Simulation summary

## amorphous In-Zn-O with In:Zn = 1:5, Zn atom (bonded to 4 O and 1 H; to 4 O without the defect; 1.89 Å from the defect) at an O vacancy with one H 3.5 Å away (charge -1; as H on metal; the missing O was bonded to 1 In and 3 Zn; the metals nearest to the vacant site are In at 1.6 Å, Zn at 1.9 Å, Zn at 2.6 Å, Zn at 2.6 Å and Zn at 3.0 Å)
r2SCAN meta-GGA results
remark: such values missed their lab check; a learned potential made the glass; metals trap two of the electrons, and in HSE06 such forms are almost never as stable as charge +1; includes a lasting rearrangement of the glass
quadrupole coupling C_Q of ⁶⁷Zn: 14.0 MHz
field-gradient asymmetry η: 0.31